formula, case, method, remark, C 1s core-electron binding energy shift (ΔCEBE) from C attached to H and 2 O in gaseous HCOOH [eV]
amorphous SiO2 with 4.1 OH groups/nm², "C atom (in a molecule with no bond to the surface; bonded to H and 2 O) of intact adsorbed HCOOH, surface concentration Γ = 0.69 nm⁻²", HSE06 ΔSCF on r2SCAN+rVV10 geometries, "not checked against measurements; one small patch, and a learned potential made the glass; the surface is metastable, as it has a lower form; less sure, as electrons probably drifted into a level that the hole pulls down", -0.12